Simulation summary

Ni9Y2La (R-3m) | PBEsol (remark: doubtful: the average over energy may be far from the value at the Fermi level itself, and can even change the other way) | electronic density of states near the Fermi level (within about 0.4 eV): 0.994 states/eV per atom
Li2RaSiS4 (I-42m) | PET-MAD-S 1.6 (machine-learned potential) | formation energy: -1.5 eV/atom
FeNi7 (P-6m2), Ag substituting for Ni (site 1 of 4), 3.57% Ag | LDA (remark: doubtful: differences from other cells or methods may come from unequal k-meshes, smearings or other settings) | electronic density of states near the Fermi level (within about 0.4 eV): 1.492 states/eV per atom | spin polarization near the Fermi level: -55.11 % | cell spin magnetic moment: 25.57 μ_B
HfPbK2Se4 (P2/m), Nb_{Hf}, substituted fraction x = 1/4 | PBEsol | cell spin magnetic moment: 1 μ_B | maximum spin magnetic moment on a single atom: 0.643 μ_B
Hf4NbC5 (C2/m), neutral C vacancy (site 1 of 3), 30-atom cell | r2SCAN | average outward breathing displacement of the defect's nearest neighbours: 0.102 Å | largest atomic shift in the host crystal: 0.102 Å
TiNbSn4 (I4/mcm), neutral Sn vacancy, 24-atom cell, from the pure elements | r2SCAN | energy of formation: 1.8 eV
Pt3CoCa2Si4 (P-4m2), Co_{Si}^0 (site 2 of 3), 30-atom host supercell, chemical potentials taken from the elemental phases | r2SCAN | energy of formation: 1.3 eV
AlIn5N5As (P3m1), Ge_{Al}, substituted fraction x = 1/4 | PBEsol (remark: doubtful: the moment doesn't fit the electron count, so bands are partly filled on this k-mesh) | cell spin magnetic moment: 0.556 μ_B | maximum spin magnetic moment on a single atom: 0.071 μ_B